SrMgHfTiO6 (Pmm2, No. 25); PBEsol; cell volume per atom: 13.0 Å³ per atom
CdHgZn2Se4 (Pm); PBEsol+D3 (remark: doubtful: the gap is so narrow that the bands may be inverted); electron band mass: 0.03 m₀
LiPdAgIn (F-43m, No. 216); PBEsol; bulk elastic modulus: 99 GPa
Ti2OSSe (P-6m2), neutral Ti vacancy (3-fold site), 30-atom cell, from the pure elements; rev-vdW-DF2; formation enthalpy: 2.56 eV